When La/Ti co-doped Hf0.5Zr0.5O2 (12.5/6.25 cat.%, antipolar o-phase, Pbca) with 3.12% of its O sites vacant for charge balance (relaxed lattice parameters and positions (zero stress), one Hf13Zr13La4Ti2O62 SQS, no configurational averaging) is calculated with DFT-PBEsol (remark: not checked against measurements), the energy relative to the polar Pca21 phase is -13.8 meV per formula unit. We ran HSE06 on r2SCAN+rVV10 geometries on antipolar orthorhombic (Pbca) ZrO2 with Gd on 3.12% of the cation sites and Ta on 3.12% of the cation sites (stress-free, one quasi-random Zr30GdTaO64 cell) (remark: not checked against measurements) and found that its energy relative to the polar Pca21 phase is -7.6 meV per formula unit. We ran HSE06 on r2SCAN+rVV10 geometries on charge-compensated Gd-doped tetragonal ZrO2 (P42/nmc) with Gd on 12.5% of cation sites and vacancies on 3.12% of O sites (relaxed lattice parameters and positions (zero stress), one Zr28Gd4O62 SQS, no configurational averaging) (remark: the same calculation in r2SCAN+rVV10 missed its lab check; a more distorted form of the stress-free polar phase is lower) and found that its energy relative to the polar Pca21 phase is -43.8 meV per formula unit. When charge-compensated Ba-doped tetragonal Hf0.5Zr0.5O2 (P42/nmc) with Ba on 3.12% of cation sites and vacancies on 1.56% of O sites (relaxed lattice parameters and positions (zero stress), one Zr16Hf15BaO63 SQS, no configurational averaging) is calculated with r2SCAN+rVV10 (remark: this method missed its lab check; the tetragonal cell is distorted, and is tetragonal only on average), the energy relative to the polar Pca21 phase is 36.6 meV per formula unit. We ran DFT-r2SCAN on Al+Ta co-substituted ZrO2 with the tetragonal P42/nmc structure (cation-site fractions: 3.12% Al, 3.12% Ta) (relaxed lattice parameters and positions (zero stress), one Zr30AlTaO64 SQS, no configurational averaging) (remark: the same calculation in r2SCAN+rVV10 missed its lab check) and found that its energy relative to the polar Pca21 phase is 14.0 meV per formula unit. We ran r2SCAN+rVV10 on monoclinic (P21/c) HfO2 with B on 6.25% of the cation sites and compensating vacancies on 1.56% of the O sites (stress-free, one quasi-random Hf30B2O63 cell) (remark: not checked against measurements) and found that its energy relative to the polar Pca21 phase is -43.8 meV per formula unit. When antipolar o-HfO2 (Pbca) with Zr substituted at 50% of the cation sites (relaxed lattice parameters and positions (zero stress), one Hf16Zr16O64 SQS, no configurational averaging) is calculated with DFT-PBEsol (remark: not checked against measurements), the energy relative to the polar Pca21 phase is -13.9 meV per formula unit. We ran DFT-PBEsol on non-polar orthorhombic (Pbcn) Hf0.5Zr0.5O2 with Gd on 3.12% of the cation sites and F on 1.56% of the anion sites (stress-free, one quasi-random Zr16Hf15GdO63F cell) (remark: not checked against measurements) and found that its energy relative to the polar Pca21 phase is 89.0 meV per formula unit. When ZrO2 in the tetragonal P42/nmc structure with Al replacing 6.25% of the cations and F replacing 3.12% of the anions (relaxed lattice parameters and positions (zero stress), one Zr30Al2O62F2 SQS, no configurational averaging) is calculated with DFT-PBEsol (remark: the same calculation in r2SCAN+rVV10 missed its lab check), the energy relative to the polar Pca21 phase is 3.3 meV per formula unit. We ran DFT-r2SCAN on Gd+Ta co-substituted HfO2 with the tetragonal P42/nmc structure (cation-site fractions: 3.12% Gd, 3.12% Ta) (relaxed lattice parameters and positions (zero stress), one Hf30GdTaO64 SQS, no configurational averaging) (remark: the same calculation in r2SCAN+rVV10 missed its lab check; the tetragonal cell has distorted in this method) and found that its energy relative to the polar Pca21 phase is 69.9 meV per formula unit. We ran r2SCAN+rVV10 on t-phase (P42/nmc) Hf0.5Zr0.5O2 with Ga and Sc dopants on 3.12% and 3.12% of the cation sites and compensating vacancies on 1.56% of the O sublattice (relaxed lattice parameters and positions (zero stress), one Hf15Zr15GaScO63 SQS, no configurational averaging) (remark: this method missed its lab check) and found that its energy relative to the polar Pca21 phase is 22.2 meV per formula unit. When Gd/Ga co-doped ZrO2 (6.25/6.25 cat.%, antipolar o-phase, Pbca) with 3.12% of its O sites vacant for charge balance (relaxed lattice parameters and positions (zero stress), one Zr28Gd2Ga2O62 SQS, no configurational averaging) is calculated with HSE06 on r2SCAN+rVV10 geometries (remark: not checked against measurements), the energy relative to the polar Pca21 phase is 8.8 meV per formula unit. When t-phase (P42/nmc) HfO2 with La and Gd dopants on 3.12% and 3.12% of the cation sites and compensating vacancies on 1.56% of the O sublattice (relaxed lattice parameters and positions (zero stress), one Hf30LaGdO63 SQS, no configurational averaging) is calculated with r2SCAN+rVV10 (remark: this method missed its lab check; the tetragonal cell is distorted, and is tetragonal only on average), the energy relative to the polar Pca21 phase is 21.0 meV per formula unit. We ran HSE06 on r2SCAN+rVV10 geometries on Sn-doped tetragonal ZrO2 (P42/nmc) with 6.25% of the cation sites substituted (relaxed lattice parameters and positions (zero stress), one Zr30Sn2O64 SQS, no configurational averaging) (remark: the same calculation in r2SCAN+rVV10 missed its lab check) and found that its energy relative to the polar Pca21 phase is 28.1 meV per formula unit. We ran DFT-PBEsol on P21/c ZrO2 co-doped with 12.5% Al and 6.25% Ge on the cation sublattice, charge-compensated by vacancies on 3.12% of O sites (relaxed lattice parameters and positions (zero stress), one Zr26Al4Ge2O62 SQS, no configurational averaging) (remark: not checked against measurements; the polar phase is strongly distorted) and found that its energy relative to the polar Pca21 phase is -85.4 meV per formula unit. When antipolar orthorhombic (Pbca) ZrO2 with Sn on 3.12% of cation sites and uncompensated O vacancies on 1.56% of O sites (relaxed lattice parameters and positions (zero stress), one Zr31SnO63 SQS, no configurational averaging) is calculated with DFT (LDA) (remark: not checked against measurements), the energy relative to the polar Pca21 phase is -8.8 meV per formula unit. We ran DFT (LDA) on In+Ta co-substituted Hf0.5Zr0.5O2 with the tetragonal P42/nmc structure (cation-site fractions: 6.25% In, 6.25% Ta) (relaxed lattice parameters and positions (zero stress), one Hf14Zr14In2Ta2O64 SQS, no configurational averaging) (remark: the same calculation in r2SCAN+rVV10 missed its lab check) and found that its energy relative to the polar Pca21 phase is 43.7 meV per formula unit. When antipolar orthorhombic (Pbca) HfO2 with Al on 12.5% of the cation sites and compensating vacancies on 3.12% of the O sites, with the dopants filling adjacent cation planes in turn, normal to the polar phase's b axis (stress-free, Hf28Al4O62 cell) is calculated with HSE06 on r2SCAN+rVV10 geometries (remark: not checked against measurements), the energy relative to the polar Pca21 phase is 15.5 meV per formula unit. When Ti-doped tetragonal HfO2 (P42/nmc) with 6.25% of the cation sites substituted (relaxed lattice parameters and positions (zero stress), one Hf30Ti2O64 SQS, no configurational averaging) is calculated with DFT (LDA) (remark: the same calculation in r2SCAN+rVV10 missed its lab check), the energy relative to the polar Pca21 phase is 58.7 meV per formula unit. We ran DFT-PBEsol on Al/Ti co-doped o-HfO2 (nonpolar Pbcn, 6.25 cation% Al, 3.12 cation% Ti, 1.56% of O sites vacant for charge compensation) (relaxed lattice parameters and positions (zero stress), one Hf29Al2TiO63 SQS, no configurational averaging) (remark: not checked against measurements) and found that its energy relative to the polar Pca21 phase is 44.1 meV per formula unit. When antipolar orthorhombic (Pbca) HfO2 with Lu on 3.12% of the cation sites and Nb on 3.12% of the cation sites (stress-free, one quasi-random Hf30LuNbO64 cell) is calculated with HSE06 on r2SCAN+rVV10 geometries (remark: not checked against measurements), the energy relative to the polar Pca21 phase is -13.0 meV per formula unit. When tetragonal (P42/nmc) Hf0.5Zr0.5O2 with Y on 3.12% of the cation sites, Ga on 3.12% of the cation sites and compensating vacancies on 1.56% of the O sites (stress-free, one quasi-random Hf15Zr15YGaO63 cell) is calculated with HSE06 on r2SCAN+rVV10 geometries (remark: the same calculation in r2SCAN+rVV10 missed its lab check), the energy relative to the polar Pca21 phase is 15.0 meV per formula unit. We ran HSE06 on r2SCAN+rVV10 geometries on P21/c Hf0.5Zr0.5O2 with 3.12% of the cations replaced by C (relaxed lattice parameters and positions (zero stress), one Zr16Hf15CO64 SQS, no configurational averaging) (remark: not checked against measurements) and found that its energy relative to the polar Pca21 phase is -70.0 meV per formula unit. We ran r2SCAN+rVV10 on antipolar orthorhombic (Pbca) Hf0.5Zr0.5O2 doped with 6.25 cat.% Dy, charge-compensated by oxygen vacancies on 1.56% of the O sites (relaxed lattice parameters and positions (zero stress), one Hf15Zr15Dy2O63 SQS, no configurational averaging) (remark: not checked against measurements) and found that its energy relative to the polar Pca21 phase is -12.7 meV per formula unit.